Calculated properties

compound, symmetry, method, "theoretical excess of the least direct gap over the band gap by G0W0, before the exciton [eV]"
barium pyrovanadate, "P-1, No. 2", G0W0@r²SCAN, 0.03